Formula; Space group; Case; Functional; Remark; Result
(Zn, Zr)-codoped w-AlN with Zn on 12.5% and Zr on 12.5% of cation sites; -; fully relaxed, one Al36Zn6Zr6N48 SQS, uniform switching through the layered hexagonal (P6_3/mmc) structure; r2SCAN+rVV10; not checked against measurements; "polarisation switching barrier 170.4 meV per formula unit; relative energy of the reversed state (initial state = 0, dopants not redistributed) -8.1 meV per formula unit; Ps along c (ΔP/2) 120.6 μC cm⁻²"
gas-phase reaction InF3 → InF2 + F; -; -; a collision-limit estimate on PBE0-D3(BJ); not checked against measurements; "upper-bound log10 k(p→∞) at 200 °C, with k in s⁻¹ -27.8; upper-bound log10 k(p→∞) at 300 °C, with k in s⁻¹ -19.9; upper-bound log10 k(p→∞) at 400 °C, with k in s⁻¹ -14.4"
CrF3 + F channel of gas-phase CrF4 dissociation; -; -; B2GP-PLYP-D3(BJ)//ωB97X-D3(BJ); not checked against measurements; bond dissociation energy D_0 3.78 eV
additional Cu atom in porous low-k organosilicate (SiCOH) containing two CH3 groups for every three Si; -; EF halfway between the valence and conduction band edges; DD-PBE0 on r2SCAN geometries; "not checked against measurements; the glass is a bond-switching model"; ground-state charge state 1 e
bulk crystalline YF3; Pnma; etch reaction YF3(s) + 3 Hhfac(g) → Y(hfac)3(g) + 3 HF(g); HSE06-D3(BJ)//r2SCAN+rVV10; only r2SCAN+rVV10 has a lab check's verdict; overall reaction energy, normalised to the number of atoms removed 2.62 eV
a-TiO2 (4.1 OH/nm²); -; reaction O-H* + MoO2Cl2 → O-MoO2Cl* + HCl, supercell area of 1.46 nm²; r2SCAN+rVV10; one patch of a glass that a learned potential made; length of the new Mo-O bond in the product 2.06 angstrom
zinc interstitial in methylated silica glass (SiCOH) with two methyls per three silicon atoms; -; EF halfway between the valence and conduction band edges; PBEsol on r2SCAN geometries; "not checked against measurements; the glass is a bond-switching model; no lower charge was tried"; ground-state charge state 0.00 e
silica (SiO2); P3_121; α-quartz phase, under uniaxial compressive stress along [0001]; r²SCAN; -; change in volume when compressed to 12% strain -4.7 %
wurtzite-type CoO(0001) surface with a bridging OH coverage of 5.7 nm⁻² (model of the native oxide of Co); -; "reaction [C2H3O2]* + HfCl4 → Cl* + [C2H3O2]HfCl3* at a full inhibitor layer of acetic acid (bound by AcOH + OH* → C2H3O2* + H2O; 5.7 per nm²), 1.40 nm² surface unit cell, gas-phase pressure of 10 Pa"; transition-state theory on HSE06-D3(BJ)//r2SCAN+rVV10; "not checked against measurements; a higher saddle may lie on the way; an unconfirmed saddle; in the adsorbed product the ligand only bridges to the surface; the product can fall back, so it assumes a further step that takes 1 s; with estimated vibrations"; "common logarithm of the net per-site reaction rate in s⁻¹ at 150 °C, competition from other reactions ignored 3.0; common logarithm of the net per-site reaction rate in s⁻¹ at 250 °C, competition from other reactions ignored 1.3; common logarithm of the net per-site reaction rate in s⁻¹ at 350 °C, competition from other reactions ignored -0.9"
AlN(0001), with three F for every four top Al atoms; -; "surface F atom (bonded to Al, and to Al of the adsorbate; level with the adsorbate-free surface's top heavy atom; one of 2 alike) beside reacted AlCl3 (split into AlCl2 (on Al and F) and Cl (on Al)), coverage 1.00 per nm²"; r2SCAN ΔSCF on r2SCAN+rVV10 geometries; "its lab check passed, but had no case like this; the slab has an unscreened polarization field; the slab's own field lowers the top's lines by roughly 0.55 eV against the substrate's; other products may be lower"; EB(F 1s) (adsorbate-free surface E_vac = 0, calibrated to one experimental line) 693.76 eV
Si2N2O; Cmc21; P on Si's site, charge +1, atom: O with 1 P at 1.56 Å and 1 Si at 1.69 Å, 1.6 Å from the defect; PBEsol ΔSCF on r2SCAN geometries; such values missed their lab check; ΔEB(O 1s) relative to the perfect crystal 1.69 eV
F⁻ + IrF3⁺ ion-pair channel of gas-phase IrF4 under electron impact; -; -; CCSD(T)//ωB97X-D3(BJ); "not checked against measurements; includes a large, rough spin-orbit shift; a ground state's spin is unsure"; 0 K thermochemical limit for the reaction 11.28 eV
amorphous indium gallium zinc oxide with an atomic ratio of In:Ga:Zn = 4:1:1; -; "In atom (bonded to 5 O; 2.57 Å from the defect) at an O vacancy (charge +2; the missing O was bonded to 4 In; nearest metals In at 2.3 Å, In at 2.3 Å, In at 2.5 Å, In at 2.6 Å and Ga at 3.7 Å)"; r²SCAN; "not checked against measurements; a learned potential made the glass; without the cell's charged background, about 0.2 eV higher per unit of positive charge; with the core hole its sign may differ"; "initial-state ΔBE(In 1s) vs. the In mean in the defect-free film 0.34 eV; In 1s BE shift (initial state only, same atom, defective minus pristine) 0.63 eV"
amorphous indium gallium zinc oxide with an atomic ratio of In:Ga:Zn = 3:1:1; -; "In atom (bonded to 6 O; to 5 O without the defect; 2.80 Å from the defect) at interstitial H (charge -1; as a hydroxyl; nearest metals In at 2.7 Å, In at 2.8 Å, In at 2.9 Å, In at 3.0 Å and Zn at 3.1 Å)"; r²SCAN; "not checked against measurements; a learned potential made the glass; metals trap two of the electrons, and in HSE06 such forms are almost never as stable as charge +1; includes a lasting rearrangement of the glass; without the cell's charged background, about 0.2 eV higher per unit of positive charge; with the core hole its sign may differ"; "initial-state ΔBE(In 1s) vs. the In mean in the defect-free film -0.49 eV; In 1s BE shift (initial state only, same atom, defective minus pristine) -0.38 eV"
gallium phosphide (GaP); -; interstitial As (As_i); r2SCAN with HSE06 band edges; "a lower state may be missing; a charge may not be stable; a further charge may be stable"; "most positive thermodynamically stable charge state 3 e; lowest stable defect charge state -3 e"
polar o-Hf0.5Zr0.5O2 with 3.12% of the cations replaced by Ca and 1.56% of the O sites left vacant as compensation; -; (001) thin film under +2% epitaxial strain, equal biaxial, one Zr16Hf15CaO63 SQS supercell, single-domain, Cartesian 1 along the longest lattice vector of the polar cell, 3 along +P with fluorite as the zero of polarization; PBEsol; not checked against measurements; "elastic stiffness C11 256 GPa; elastic stiffness C22 346 GPa; elastic stiffness C33 336 GPa; elastic stiffness C23 107 GPa; elastic stiffness C13 79 GPa; elastic stiffness C12 81 GPa"